Within r²SCAN, one impact of a neutral 50 eV Ar atom on clean Si0.5Ge0.5(100)-p(2×2) surface with buckled dimers (off-normal angle 75°, line of incidence missing Ge at 1.4 Å below the top by 1.37 Å and Si at 0.9 Å below the top by 1.78 Å, substrate at 0 K, at the time of maximum projectile force) (remark: not checked against measurements; one trajectory, not a mean) is found to have a potential energy relative to the slab at rest and the projectile at infinity of 5.45 eV.

Within HISS, a Si dangling bond (backed by two Si and one O) near the interface of HfO2/SiO2 on Si(001) (0.6 Å into the Si from interface 1, the upper (001) face of Si against SiO2, total charge +1, reaction: Si-H → bare Si + H in a nearby bond) (remark: one path at one site in one model; the products have a lower arrangement; the same calculation in HSE06 missed its lab check) is found to have a final-state energy relative to the neutral passivated site and a hole at the Si valence-band maximum of 1.77 eV.